DFT results

We ran DFT-r2SCAN on Al4 As1 P2 Sb1 (P-42m) (remark: without LO-TO splitting) and found that its highest-frequency Γ mode without LO–TO splitting is 407 cm-1. When La2Ir3Ge (R-3m) is calculated with DFT-HSE06 (remark: without LO-TO splitting), the highest-frequency Γ mode without LO–TO splitting is 221 cm-1. We ran DFT-r2SCAN on the magnesium tin fluoride MgSnF6 (Fm-3m) (remark: without LO-TO splitting) and found that its highest-frequency Γ mode without LO–TO splitting is 661 cm-1. We ran DFT-PBEsol on the vanadium zinc indium nitride V4ZnInN2 (P-6m2) (remark: without LO-TO splitting) and found that its highest-frequency Γ mode without LO–TO splitting is 644 cm-1.